| compound | symmetry | case | theory | remark | energy of substitution [eV] |
|---|---|---|---|---|---|
| YRhAu2 | P4/mmm | Hf_Y defect, 1 in 8 | PBEsol | - | 0.59 |
| Ba3In2Sn3 | P21/m | Bi_Sn defect (9-fold site), 1 in 12 | PBEsol | - | -0.22 |
| Hf2Sn2S3Se5 | P3m1 | Br_Se defect (site 3 of 5), 1 in 15 | r²SCAN+D3(BJ) | doubtful | 0.01 |
| LaNi2Al3 | P6/mmm | Y substituting for La, 1 in 9 | LDA | doubtful: it includes the strain energy of another functional's geometry | -0.34 |
| CaTi3Bi4 | Fmmm | vanadium substituting for titanium (site 2 of 2), 1 in 12 | PBEsol | - | 0.94 |
| KTcCl3 | Cc | S_Cl defect (site 1 of 6), 1 in 24 | r²SCAN+rVV10 | doubtful: it includes the strain energy of another functional's geometry | 0.92 |
| scrutinyite (plumbic oxide) | - | F_O defect, 1 in 16 | r²SCAN+rVV10 | - | -2.02 |
| HHgOF | P212121 | Cd_Hg defect, 1 in 8 | rev-vdW-DF2 | doubtful: it includes the strain energy of another functional's geometry | -2.09 |